Task: estimate the r2SCAN on r2SCAN+rVV10 geometries result for a C atom (in CH3; bonded to 3 H, and to Si of the surface) of reacted Hf(MeCp)2Me(OMe) (split into C13H17ClHfO (with Cl from the slab, with no bond to the surface) and CH3 (on Si)) on Si(100)-(2×1) with the dangling bond of every dimer atom saturated by one Cl (coverage 0.42 per nm²) (remark: other products may be lower).
Answer: ground-state partial charge on C from Bader analysis -0.85 e, Bader atomic charge q(C) in the core-hole final state, hole charge counted -1.44 e and increase in the adsorbate's Bader electron population with the core hole (an overestimate of the charge transfer) 0.29

Q: What does DD-PBE0 on HSE06 geometries give for the complex formed by a Ga vacancy and Mn on the Ga site (VGa–MnGa) in gallium nitride (charge -2, spin 3/2, about Cs symmetry, nucleus: Mn with 4 N at 1.72 to 1.99 Å, part of the defect and with the most spin) (remark: may be spin-contaminated)?
A: The spin-up minus spin-down electron count in the atom's Voronoi cell is 3.086 electrons.